Computed values

Crystal & Symmetry & Method & E$_{mix}$ (ref. Hg$_2$Zn$_3$S$_3$Se$_2$ and Hg$_2$Zn$_3$Te$_3$Se$_2$, both R3m) [meV/atom] \\
\hline
Hg$_2$Zn$_3$TeS$_2$Se$_2$ & Pm & PBE & 12.87 \\